First-principles data

crystal, case, theory, remark, result
isolated neutral Li–Zn atom pair, "lowest-energy state found, with respect to the isolated atoms", scalar-relativistic CCSD(T), not checked against measurements, interaction energy (1.3 Å apart) 7.191 eV; interaction energy (1.4 Å apart) 5.346 eV; interaction energy (1.5 Å apart) 3.993 eV; interaction energy (1.6 Å apart) 2.991 eV; interaction energy (1.8 Å apart) 1.719 eV; interaction energy (2 Å apart) 0.867 eV
isolated neutral Mn–Mo atom pair, "lowest-energy state found, with respect to the isolated atoms", scalar-relativistic CCSD(T), "not checked against measurements; less sure, as one determinant describes the pair poorly", interaction energy (1.6 Å apart) 2.283 eV
isolated neutral C–Te atom pair, "lowest-energy state found, with respect to the isolated atoms", scalar-relativistic MP2, not checked against measurements, interaction energy (0.45 Å apart) 909.2 eV; interaction energy (0.5 Å apart) 680.4 eV; interaction energy (0.6 Å apart) 389.1 eV; interaction energy (0.7 Å apart) 231.9 eV; interaction energy (0.8 Å apart) 144.4 eV; interaction energy (0.9 Å apart) 92.95 eV
an isolated pair of neutral Lu and Bi atoms, "lowest electronic state found, relative to the separate atoms", scalar-relativistic PBE0, "not checked against measurements; lacks spin-orbit coupling, which matters here", interaction energy (2 Å apart) 4.221 eV; interaction energy (2.2 Å apart) 0.300 eV; interaction energy (2.4 Å apart) -1.403 eV; interaction energy (2.6 Å apart) -1.911 eV
an isolated pair of neutral Ni and Lu atoms, "lowest electronic state found, relative to the separate atoms", scalar-relativistic ωB97M-V, not checked against measurements, interaction energy (0.3 Å apart) 10822.2 eV; interaction energy (0.35 Å apart) 7145.8 eV; interaction energy (0.4 Å apart) 4803.7 eV; interaction energy (0.45 Å apart) 3328.4 eV; interaction energy (0.5 Å apart) 2373.3 eV; interaction energy (0.6 Å apart) 1269.7 eV
an isolated pair of neutral Ne and Mg atoms, "lowest electronic state found, relative to the separate atoms", scalar-relativistic ωB97M-V, not checked against measurements, interaction energy (0.8 Å apart) 90.41 eV; interaction energy (0.9 Å apart) 54.69 eV; interaction energy (1 Å apart) 32.94 eV; interaction energy (1.1 Å apart) 20.03 eV; interaction energy (1.2 Å apart) 12.37 eV; interaction energy (1.3 Å apart) 7.810 eV
isolated neutral Ti–Ta atom pair, "lowest-energy state found, with respect to the isolated atoms", scalar-relativistic r2SCAN, not checked against measurements, interaction energy (0.3 Å apart) 9012.5 eV; interaction energy (0.35 Å apart) 6003.4 eV; interaction energy (0.4 Å apart) 4095.1 eV; interaction energy (0.45 Å apart) 2850.2 eV; interaction energy (0.5 Å apart) 2034.7 eV; interaction energy (0.6 Å apart) 1106.9 eV
isolated neutral Al–Ge atom pair, "lowest-energy state found, with respect to the isolated atoms", scalar-relativistic MP2, not checked against measurements, interaction energy (0.2 Å apart) 7956.9 eV; interaction energy (0.25 Å apart) 4997.3 eV; interaction energy (0.3 Å apart) 3268.9 eV; interaction energy (0.35 Å apart) 2210.5 eV; interaction energy (0.4 Å apart) 1542.4 eV; interaction energy (0.45 Å apart) 1112.9 eV
isolated neutral S–Ag atom pair, "lowest-energy state found, with respect to the isolated atoms", scalar-relativistic CCSD(T), not checked against measurements, interaction energy (0.6 Å apart) 794.5 eV; interaction energy (0.7 Å apart) 484.0 eV; interaction energy (0.8 Å apart) 290.4 eV; interaction energy (0.9 Å apart) 173.8 eV; interaction energy (1 Å apart) 106.1 eV; interaction energy (1.1 Å apart) 66.20 eV
isolated neutral P–La atom pair, "lowest-energy state found, with respect to the isolated atoms", scalar-relativistic MP2, not checked against measurements, interaction energy (0.5 Å apart) 1495.7 eV; interaction energy (0.6 Å apart) 874.5 eV; interaction energy (0.7 Å apart) 525.9 eV; interaction energy (0.8 Å apart) 336.5 eV; interaction energy (0.9 Å apart) 229.2 eV; interaction energy (1 Å apart) 158.3 eV
isolated neutral Li–Ag atom pair, "lowest-energy state found, with respect to the isolated atoms", scalar-relativistic ωB97M-V, not checked against measurements, interaction energy (0.8 Å apart) 69.09 eV; interaction energy (0.9 Å apart) 43.33 eV; interaction energy (1 Å apart) 27.15 eV; interaction energy (1.1 Å apart) 17.05 eV; interaction energy (1.2 Å apart) 10.72 eV; interaction energy (1.3 Å apart) 6.655 eV
isolated neutral C–Xe atom pair, "lowest-energy state found, with respect to the isolated atoms", scalar-relativistic MP2, not checked against measurements, interaction energy (0.15 Å apart) 10573.6 eV; interaction energy (0.2 Å apart) 6129.5 eV; interaction energy (0.25 Å apart) 3801.9 eV; interaction energy (0.3 Å apart) 2507.1 eV; interaction energy (0.35 Å apart) 1750.1 eV; interaction energy (0.4 Å apart) 1273.1 eV
an isolated pair of neutral Ni and Rb atoms, "lowest electronic state found, relative to the separate atoms", scalar-relativistic LDA, not checked against measurements, interaction energy (1.2 Å apart) 37.75 eV; interaction energy (1.3 Å apart) 22.45 eV; interaction energy (1.4 Å apart) 12.81 eV; interaction energy (1.5 Å apart) 6.800 eV; interaction energy (1.6 Å apart) 3.121 eV; interaction energy (1.8 Å apart) -0.327 eV
an isolated pair of neutral Kr and Ag atoms, "lowest electronic state found, relative to the separate atoms", scalar-relativistic CCSD(T), not checked against measurements, interaction energy (1.8 Å apart) 7.018 eV; interaction energy (2 Å apart) 3.202 eV; interaction energy (2.2 Å apart) 1.505 eV; interaction energy (2.4 Å apart) 0.733 eV; interaction energy (2.6 Å apart) 0.367 eV; interaction energy (2.8 Å apart) 0.186 eV
isolated neutral Xe–Bi atom pair, "lowest-energy state found, with respect to the isolated atoms", scalar-relativistic CCSD(T), "not checked against measurements; lacks spin-orbit coupling, which matters here", interaction energy (3.25 Å apart) 0.449 eV; interaction energy (3.5 Å apart) 0.202 eV; interaction energy (3.75 Å apart) 0.080 eV; interaction energy (4 Å apart) 0.022 eV
isolated neutral Tc–In atom pair, "lowest-energy state found, with respect to the isolated atoms", scalar-relativistic LDA, not checked against measurements, interaction energy (2.4 Å apart) -2.515 eV
isolated neutral F–Zn atom pair, "lowest-energy state found, with respect to the isolated atoms", scalar-relativistic ωB97M-V, not checked against measurements, interaction energy (0.15 Å apart) 9159.4 eV; interaction energy (0.2 Å apart) 5203.8 eV; interaction energy (0.25 Å apart) 3277.8 eV; interaction energy (0.3 Å apart) 2213.1 eV; interaction energy (0.35 Å apart) 1492.7 eV; interaction energy (0.4 Å apart) 1023.4 eV
isolated neutral Ag–Lu atom pair, "lowest-energy state found, with respect to the isolated atoms", scalar-relativistic MP2, not checked against measurements, interaction energy (2.4 Å apart) -1.987 eV
isolated neutral Mn–Re atom pair, "lowest-energy state found, with respect to the isolated atoms", scalar-relativistic Hartree-Fock, "not checked against measurements; lacks spin-orbit coupling, which matters here", interaction energy (1 Å apart) 135.9 eV; interaction energy (1.1 Å apart) 84.03 eV; interaction energy (1.2 Å apart) 53.54 eV; interaction energy (1.3 Å apart) 35.18 eV; interaction energy (1.4 Å apart) 24.56 eV; interaction energy (1.5 Å apart) 17.90 eV
O + O system (two neutral atoms in free space), "lowest-energy state found, with respect to the isolated atoms", scalar-relativistic MP2, not checked against measurements, interaction energy (0.6 Å apart) 79.58 eV; interaction energy (0.8 Å apart) 14.10 eV; interaction energy (0.9 Å apart) 2.722 eV; interaction energy (1 Å apart) -2.668 eV; interaction energy (1.1 Å apart) -4.906 eV
isolated neutral C–Cu atom pair, "lowest-energy state found, with respect to the isolated atoms", scalar-relativistic r2SCAN, not checked against measurements, interaction energy (0.125 Å apart) 8461.3 eV; interaction energy (0.15 Å apart) 6127.7 eV; interaction energy (0.2 Å apart) 3474.9 eV; interaction energy (0.25 Å apart) 2137.8 eV; interaction energy (0.3 Å apart) 1409.5 eV; interaction energy (0.35 Å apart) 980.6 eV
an isolated pair of neutral C and Bi atoms, "lowest electronic state found, relative to the separate atoms", scalar-relativistic LDA, "not checked against measurements; lacks spin-orbit coupling, which matters here", interaction energy (0.8 Å apart) 166.3 eV; interaction energy (0.9 Å apart) 103.3 eV; interaction energy (1 Å apart) 64.55 eV; interaction energy (1.1 Å apart) 39.75 eV; interaction energy (1.2 Å apart) 23.46 eV; interaction energy (1.3 Å apart) 12.68 eV
an isolated pair of neutral O and As atoms, "lowest electronic state found, relative to the separate atoms", scalar-relativistic r2SCAN, not checked against measurements, interaction energy (0.15 Å apart) 8897.8 eV; interaction energy (0.2 Å apart) 5086.4 eV; interaction energy (0.25 Å apart) 3240.0 eV; interaction energy (0.3 Å apart) 2181.1 eV; interaction energy (0.35 Å apart) 1478.3 eV; interaction energy (0.4 Å apart) 1027.0 eV
an isolated pair of neutral Li and Pb atoms, "lowest electronic state found, relative to the separate atoms", scalar-relativistic CCSD(T), "not checked against measurements; lacks spin-orbit coupling, which matters here", interaction energy (2.2 Å apart) -0.974 eV